| Crystal | System | Method | Remark | Result |
|---|---|---|---|---|
| one C atom on free-standing monolayer 1H-MoS2 with one S vacancy in the upper face | - | transition-state theory on r2SCAN+rVV10 | not checked against measurements; bonds of the sheet break open; new bonds form within the sheet; a lower site may be missing; only between two bound sites, not for getting free; rough, by a factor of ten or more; no tunnelling | log10 of the rate of crossing the barrier through the sheet in s⁻¹ (from where it lands from above, 25 °C) -61.5; log10 of the prefactor for crossing the barrier through the sheet in s⁻¹ (from where it lands from above, 25 °C) 13.2; log10 of the rate of crossing the barrier through the sheet in s⁻¹ (from where it lands from above, 400 °C) -20.0; log10 of the prefactor for crossing the barrier through the sheet in s⁻¹ (from where it lands from above, 400 °C) 13.1 |
| one Se atom on free-standing graphene with a V6 pore whose 6 edge carbons are each capped by one H | - | transition-state theory on HSE06-D3(BJ) on r2SCAN+rVV10 geometries | not checked against measurements; the atom probably desorbs more easily than it passes; rough, by a factor of ten or more; no tunnelling | log10 of the rate of crossing the barrier through the sheet in s⁻¹ (from where it lands, 25 °C) -11.2; log10 of the rate of crossing the barrier through the sheet in s⁻¹ (from where it lands, 400 °C) 1.9 |
| one F atom on free-standing single-layer 1H-WS2 with an opposite-face S divacancy of minimal separation | - | transition-state theory on r2SCAN+rVV10 | not checked against measurements; bonds of the sheet break open; only between two bound sites, not for getting free; rough, by a factor of ten or more; no tunnelling | log10 of the rate of crossing the barrier through the sheet in s⁻¹ (from where it lands, 25 °C) -38.6; log10 of the prefactor for crossing the barrier through the sheet in s⁻¹ (from where it lands, 25 °C) 12.7; log10 of the rate of crossing the barrier through the sheet in s⁻¹ (from where it lands, 400 °C) -10.0; log10 of the prefactor for crossing the barrier through the sheet in s⁻¹ (from where it lands, 400 °C) 12.7 |
| single Se atom on free-standing 1L h-BN with a 5-7-7-5 Stone–Wales defect | faces of the relaxed defect differ, and one is labelled the upper face | transition-state theory on HSE06-D3(BJ) on r2SCAN+rVV10 geometries | not checked against measurements; bonds of the sheet break open; new bonds form within the sheet; a lower site may be missing; the atom heals the defect; the atom probably desorbs more easily than it passes; rough, by a factor of ten or more; no tunnelling | log10 of the rate of crossing the barrier through the sheet in s⁻¹ (from where it lands from above, 25 °C) -40.5; log10 of the rate of crossing the barrier through the sheet in s⁻¹ (from where it lands from above, 400 °C) -11.2 |